{"formula": "CoNiCuAl2", "sg": "P3m1", "xc": "r2SCAN-L", "DOS near EF (about ±0.4 eV) [states/eV per atom]": 0.608}
{"formula": "Ag2CuAl2 (010) surface", "sg": "Imm2", "case": "3.8 Å film", "xc": "GGA-PBEsol", "surface energy [J m⁻²]": 1.3}